DFT results

With DFT (PBEsol), we obtain for monoclinic GeSi₅N₈ in Pm ((001) in-plane biaxial strain of -1%) a ΔE vs. the undeformed cell of 3.012 meV/atom and an average of the two in-plane principal stresses (tension taken as positive) of -4.453 GPa.
Experimentally, HgIn2Te4 (I-4) has a band gap of 0.86 eV (defect chalcopyrite (uncertain), 298 K). With PBEsol0, we obtain for tetragonal HgIn₂Te₄ in I4̄ a calculated energy band gap of 1.7 eV.